## tetragonal NiAgIn4 (P4/mmm, no. 123), neutral Ag vacancy defect, 24-atom supercell, referenced to the pure elements
PET-OMat-S (machine-learned potential) results
formation enthalpy: 0.56 eV

## triclinic Sn2S3Te (P1, no. 1), neutral Te vacancy defect (site 2 of 2), 24-atom supercell, referenced to the pure elements
vdW-DF2 results
remark: doubtful: it includes the strain energy of another functional's geometry
formation enthalpy: -0.68 eV

## rhombohedral Ti5C3P2 (R-3m, no. 166), neutral Ti vacancy defect (site 3 of 3), 40-atom supercell, referenced to the pure elements
PET-OMAD-S (machine-learned potential) results
formation enthalpy: 6.32 eV

## orthorhombic WMo5Ir4Pt2 (Pmm2, no. 25), neutral Mo vacancy defect (site 1 of 5), 48-atom supercell, referenced to the pure elements
PBEsol results
formation enthalpy: 2.77 eV

## orthorhombic RuIr3O8 (Immm, no. 71), neutral interstitial O, 24-atom supercell, referenced to the pure elements
PBEsol results
formation enthalpy: 3.28 eV

## monoclinic Na3VBr6 (C2, no. 5), neutral Na vacancy defect (site 2 of 3), 30-atom supercell, referenced to the pure elements
PBEsol results
formation enthalpy: 2.82 eV

## tetragonal Nb2Pd9Zn (P4/mmm, no. 123), neutral Pd vacancy defect (site 2 of 4), 24-atom supercell, referenced to the pure elements
BEEF-vdW results
remark: doubtful: it includes the strain energy of another functional's geometry
formation enthalpy: 1.93 eV

## tetragonal GdPd2O4 (I41/a, no. 88), neutral Gd vacancy defect, 28-atom supercell, referenced to the pure elements
PBEsol results
formation enthalpy: 11.61 eV

## rhombohedral Mg2RhBiO6 (R3, no. 146), neutral interstitial Bi, 40-atom supercell, referenced to the pure elements
mBEEF results
remark: doubtful: it includes the strain energy of another functional's geometry
formation enthalpy: 2.55 eV

## tetragonal FePtNi (P4mm, no. 99), neutral Pt vacancy defect (next to 5 Fe and 8 Pt), 24-atom supercell, referenced to the pure elements
SevenNet-l3i5 (machine-learned potential) results
formation enthalpy: 1.25 eV

## trigonal TaPtSe2Te2 (P-3m1, no. 164), neutral Se vacancy defect, 24-atom supercell, referenced to the pure elements
optPBE-vdW results
remark: doubtful: it includes the strain energy of another functional's geometry
formation enthalpy: 1.59 eV

## monoclinic NaTlCdTe2 (C2/m, no. 12), neutral Tl vacancy defect, 30-atom supercell, referenced to the pure elements
MACE-MPA-0 (machine-learned potential) results
formation enthalpy: 0.83 eV

## tetragonal Y4InSe3 (I4/mmm, no. 139), neutral interstitial H, 32-atom supercell, referenced to the pure elements
HSE06 results
remark: doubtful: it includes the strain energy of another functional's geometry
formation enthalpy: 0.27 eV

## orthorhombic HfAgZn14 (Amm2, no. 38), neutral Zn vacancy defect (next to 14 Zn), 32-atom supercell, referenced to the pure elements
r2SCAN results
formation enthalpy: 0.12 eV

## trigonal Pb4Sn2Se5Te (P3m1, no. 156), neutral Pb vacancy defect (site 2 of 4), 36-atom supercell, referenced to the pure elements
MACE-MPA-0 (machine-learned potential) results
formation enthalpy: 1.07 eV

## tetragonal USiS (P4/nmm, no. 129), neutral interstitial H, 24-atom supercell, referenced to the pure elements
PBEsol+D4 results
remark: doubtful: it includes the strain energy of another functional's geometry
formation enthalpy: 0.18 eV

## trigonal TaSn2S2Se4 (P3m1, no. 156), neutral Se-on-S antisite (next to 3 Sn), 36-atom supercell, referenced to the pure elements
PET-OMat-S (machine-learned potential) results
remark: doubtful: it includes the strain energy of another functional's geometry
formation enthalpy: 0.14 eV

## monoclinic Hf5MnSb2 (C2/c, no. 15), neutral Hf vacancy defect (15-fold site), 32-atom supercell, referenced to the pure elements
r2SCAN results
remark: doubtful
formation enthalpy: 2.64 eV

## hexagonal YAuSi (P-6m2, no. 187), neutral Si-on-Au antisite, 36-atom supercell, referenced to the pure elements
HSE06 results
remark: doubtful: it includes the strain energy of another functional's geometry
formation enthalpy: 0.37 eV

## orthorhombic MgMnSn4 (Fmmm, no. 69), neutral interstitial Mn, 24-atom supercell, referenced to the pure elements
r²SCAN+rVV10 results
formation enthalpy: 0.56 eV

## CaYSe2F (P4/nmm), neutral F vacancy, 30-atom cell, from the pure elements
PBEsol results
formation enthalpy: 4.33 eV

## monoclinic In3GaAl2P6 (Pm, no. 6), neutral P vacancy defect (site 2 of 6), 24-atom supercell, referenced to the pure elements
TM results
remark: doubtful: it includes the strain energy of another functional's geometry
formation enthalpy: 2.79 eV

## Cu6InGa (P-6m2), neutral Cu vacancy (site 1 of 2), 24-atom cell, from the pure elements
r²SCAN+D4 results
formation enthalpy: 0.77 eV

## La2Ni4GaSi3 (P-4m2), neutral Ga-on-Ni antisite (site 2 of 3), 30-atom cell, from the pure elements
OFR2 results
remark: doubtful: it includes the strain energy of another functional's geometry
formation enthalpy: 0.17 eV